| crystal | space group | system | theory | remark | result |
|---|---|---|---|---|---|
| CrSnO₂ | P6₃/mmc | up-down-up-down spin configuration | AM05 | - | net spin moment 0.00 μB per atom |
| W3ZrS6Te2 | Imm2 | - | mBEEF | - | electronic density of states near the Fermi level (within about 0.4 eV) 0.379 states/eV per atom |
| RbAgSiCl6 | P312 | at 4 GPa | DFT-PBEsol | - | mean atomic volume 24.1 Å^3/atom |
| Mg2LaTaO6 | R-3 | - | DFT-HSE06 | - | mean atomic volume 12.8 Å^3/atom |
| NbV₅ | P-3m1 | +2% [0001] uniaxial strain | DFT-r2SCAN | - | average Poisson strain -0.818 % |
| C18H8N4O2 | C2/m | at 1.5 GPa | DD-r²SCANH | - | calculated Eg^dir 3.646 eV |
| Ca₃NiMnO₆ | R-3c | (11-20) in-plane biaxial strain of -3.6%, no out-of-plane cell relaxation | DFT-r2SCAN | not the ground state | net spin moment 0.45 μB per atom |
| InCrGaF₆ | C2 | - | DFT-PBEsol | doubtful: two programs disagree under PBEsol | me* 2.29 m₀ |
| gadolinium oxychloride (GdOCl) | P4/nmm | - | sX-LDA | - | calculated band gap 5.67 eV |
| Mg₂Zn₂S₃Te | R3m | - | HLE16 | - | harmonic mean of the directional hole effective masses 0.554 m₀ |
| NbNiSi₃ | Cmmm | +0.8% [001] uniaxial strain | vdW-DF3-opt2 | - | calculated band gap 0.00 eV |
| orthorhombic copper germanate | Pmma | +1.5% shear deformation between [001] and [100] | rev-vdW-DF2 | - | net spin moment 0.19 μB per atom |
| Sr₂Pt₃AuGa₄ | P-4m2 | -1% biaxial strain parallel to (001) | DFT-r2SCAN | - | calculated band gap 0.00 eV |
| SnGeSSe | P2/m | - | DFT-r2SCAN | - | mean atomic volume 23.3 Å^3/atom |
| ordered Hg₀.₅Zn₀.₅Te | P6₃mc | - | PET-OMat-S (machine-learned potential) | - | bulk modulus B0 37 GPa |
| Au₂NiIn | I4/mmm | - | DFT-HSE06 | - | C13 134.1 GPa; C33 150.3 GPa; C44 39.19 GPa; VRH Poisson's ratio 0.426; longitudinal acoustic velocity (polycrystalline average) 3.425 km/s; aggregate shear-wave velocity VS 1.232 km/s |